First-principles data

With DFT-PBE, we obtain for In₂GaPAs₂ (space group P3m1) (+3% uniaxial strain parallel to [0001]) an E_strained − E_unstrained of 7.369 meV atom⁻¹ and a σ (uniaxial, tension positive) of 2.889 GPa.
Calculations on Mo4S4SeTe3 (space group Pm) (+1% biaxial strain in the (001) plane) with PET-OMat-S+D3(BJ) (machine-learned potential) yield an E_strained − E_unstrained of 2.626 meV atom⁻¹ and an avg. in-plane stress (+ = tension) of 1.987 GPa.
Calculations on T2-MgAl2C2 (space group P-3m1) (-2.4% biaxial strain in the (11-20) plane) with DFT (LDA) yield an E_strained − E_unstrained of 13.42 meV atom⁻¹ and an avg. in-plane stress (+ = tension) of -8.236 GPa.
Calculations on HfSSe (space group Pm) (-1.5% biaxial strain parallel to (001)) with MACE-MPA-0+D3(BJ) (machine-learned potential) yield an E_strained − E_unstrained of 5.036 meV atom⁻¹ and an avg. in-plane stress (+ = tension) of -2.449 GPa.
Calculations on rhombohedral BaTiO3 (space group R3m) (+1.6% biaxial strain in the (10-10) plane) with RPBE yield an E_strained − E_unstrained of 1.253 meV atom⁻¹ and an avg. in-plane stress (+ = tension) of 1.029 GPa.
Calculations on PbZrO₃ (PZO) (space group Amm2) (+1.5% biaxial strain parallel to (100)) with RPBE yield an E_strained − E_unstrained of 2.666 meV atom⁻¹ and an avg. in-plane stress (+ = tension) of 2.087 GPa.
With MACE-MPA-0 (machine-learned potential), we obtain for ordered Mg₀.₅Zn₀.₅O (space group P3m1) (+1% biaxial strain parallel to (0001)) an E_strained − E_unstrained of 1.518 meV atom⁻¹ and an avg. in-plane stress (+ = tension) of 1.946 GPa.
Calculations on MnFePtNi (space group Pmmm) (+3% uniaxial strain parallel to [100]) with PET-OMat-S (machine-learned potential) yield an E_strained − E_unstrained of 3.436 meV atom⁻¹ and a σ (uniaxial, tension positive) of 2.763 GPa.